Computed values

Calculations on TiIn$_2$Br$_2$I$_4$ (C2/m) with hybrid DFT (HSE06) yield an electron effective mass m* of 1.37 m0.

Calculations on C5H12Cl2N4OZn (P-1) with mTASK (remark: doubtful) yield an electron effective mass m* of 7.06 m0.

With DFT (LDA), we obtain for C$_{20}$H$_{10}$N$_2$ (P-1) (P = 6 GPa) an electron effective mass m* of 1.83 m0.

With DFT-PBEsol, we obtain for ordered In$_{0.2}$Sc$_{0.8}$N (I4/m) an electron effective mass m* of 0.55 m0.

Calculations on PdRbCsSi$_2$ (P3m1) with DFT-PBEsol yield an electron effective mass m* of 0.36 m0.

Calculations on C12H10Cl2HgN2O4 (P-1) (at 1 GPa) with HSE12 (remark: doubtful) yield an electron effective mass m* of 3.33 m0.

With non-SCC DFTB+LJ (tight binding), we obtain for C$_{24}$H$_{22}$N$_2$O$_4$ (P-1) (P = 1.5 GPa) an electron effective mass m* of 2.70 m0.

With DFT (r2SCAN), we obtain for Hf$_2$PbBaO$_6$ (Fm-3m) an electron effective mass m* of 0.38 m0.

Calculations on C10F8 (P21/c) with HSE06+D3(BJ) (remark: doubtful: the k-points may have missed a band edge, or a crossing of bands) yield an electron effective mass m* of 8.29 m0.

Calculations on CrRbS$_2$O$_8$ (P-3) (strained +3.6% in shear between [0001] and [1-100]) with hybrid DFT (HSE06) (remark: doubtful) yield an electron effective mass m* of 7.07 m0.

Calculations on TaAuAgLiTe$_4$ (P222) with DFT-PBEsol (remark: doubtful) yield an electron effective mass m* of 0.86 m0.

With mBJ, we obtain for theta-Al2O3 (C2/m) an electron effective mass m* of 0.43 m0.

Calculations on C$_2$N$_2$S$_3$ (Pnma) (P = 2 GPa) with optPBE-vdW yield an electron effective mass m* of 0.76 m0.

Calculations on a sheet of Ga4TeSeS2 (+1.5% uniaxial strain along a shortest lattice vector) with DFT-PBEsol yield an electron effective mass m* of 0.21 m0.

Calculations on Zn3In2Se6 (R3) (+1.5% uniaxial strain along [11-20]) with hybrid DFT (HSE06) yield an electron effective mass m* of 0.15 m0.

Calculations on MgSr$_2$Se$_3$ (P-3m1) (fixed Sr$_2$MgS$_3$ cell) with DFT (LDA) yield an electron effective mass m* of 0.33 m0.

With HSE06+D3(BJ), we obtain for C2H7N3S2 (P-1) an electron effective mass m* of 1.75 m0.

Calculations on KLi$_2$ICl$_2$ (I-42m) (fixed Li$_2$TlICl$_2$ cell) with DFT (r2SCAN) yield an electron effective mass m* of 0.43 m0.

With DFT (r2SCAN), we obtain for LuBaTe$_2$H (P4/mmm) an electron effective mass m* of 0.26 m0.

Calculations on BaSbO$_3$ (C2/m) with DFT (r2SCAN) (remark: doubtful) yield an electron effective mass m* of 0.27 m0.

Measurements on SiO2 (amorphous) find an electron mass of 0.5 m_e (film, tunnelling effective mass, thermally grown thin oxide, Fowler-Nordheim tunnelling). Calculations on β-cristobalite silicon dioxide (I-42d) (strained +6.75% in shear between [100] and [001]) with DFT-PBEsol yield an electron effective mass m* of 0.55 m0.

Experimentally, unstrained CuGaS2 (I-42d) has an electron mass of 0.13 m_e (phase-shift-difference). Calculations on chalcopyrite CuGaS2 (I-42d) (-3% uniaxial strain along [110], other dimensions held) with DFT (r2SCAN) yield an electron effective mass m* of 0.18 m0.

Calculations on ZnSnSeTe (P6$_3$mc) with hybrid DFT (HSE06) (remark: doubtful) yield an electron effective mass m* of 0.46 m0.

Calculations on C$_{16}$H$_{12}$N$_2$O$_8$PtS$_4$ (P-1) with HISS+SOC yield an electron effective mass m* of 1.31 m0.

With HLE17, we obtain for SnZrNi$_2$O$_6$ (R3) (magnetic ordering: ferromagnetic) (remark: doubtful) an electron effective mass m* of 3.06 m0.

With r2SCAN+D3(BJ), we obtain for SbAs5S3Se6 (Cm) (+3% uniaxial strain along [100]) an electron effective mass m* of 0.19 m0.

With DFT-PBEsol, we obtain for hafnia (HfO$_2$) (Pbcn) (-1.5% uniaxial strain parallel to [001]) an electron effective mass m* of 0.98 m0.

Calculations on zincblende beryllium sulphide (F-43m) (+1.5% (111) biaxial strain) with DFT-PBEsol yield an electron effective mass m* of 0.36 m0.

Calculations on Lu$_2$Ge$_2$O$_5$ (P-3m1) with DFT-PBEsol yield an electron effective mass m* of 0.33 m0.

Calculations on AlCoCl$_6$ (C2/m) with SCAN+rVV10 (remark: doubtful) yield an electron effective mass m* of 5.73 m0.

With PBEsol+SOC, we obtain for Y$_2$S$_2$Te (P-3m1) an electron effective mass m* of 0.60 m0.

With HSE06+D3(BJ), we obtain for C2H18CdN2O12S2 (P-1) (at 1.5 GPa) an electron effective mass m* of 0.81 m0.